Simulation summary

Formula; Symmetry; Case; Method; Remark; Result
chlorine-on-oxygen substitutional defect in amorphous indium-gallium-zinc oxide (In:Ga:Zn molar ratio of 2:3:1); -; at an O site originally bonded to Ga at 1.88 Å, Ga at 2.02 Å, Zn at 2.12 Å, In at 2.22 Å; HSE06 (relaxed in HSE06); "a learned potential made the glass; not checked against measurements; one site in one model"; transition level below conduction band (+1/-1) -0.54 eV
AlMgSi; Pnma; (111) top surface, current in that plane and perpendicular to [1-10], single crystal with fully diffuse surfaces; r2SCAN + a Boltzmann size-effect model; "not checked against measurements; its bulk resistivity comes from a calculation that missed its lab check"; "square-wire resistivity at 295 K (5 nm wide) 38.3 μΩ cm; square-wire resistivity at 295 K (10 nm wide) 24.5 μΩ cm; square-wire resistivity at 295 K (20 nm wide) 17.6 μΩ cm"
EtOH adsorbed on Si0.5Ge0.5(100), with OH on each dimer's Si and H on its Ge, on alternate sides of the row; -; coverage 0.82 per nm², intact; r2SCAN+rVV10; one random arrangement of the alloy; "deformation energy of the surface 0.05 eV; deformation energy of the adsorbate 0.01 eV; interaction energy of the deformed adsorbate and surface -0.81 eV; nonlocal dispersion term of the adsorption energy -0.17 eV"
isolated Zr atom on suspended pristine bilayer SiO2 (hexagonal); -; where it lands; r2SCAN+rVV10; this method missed its lab check; distance from the sheet's mid-plane 2.44 Å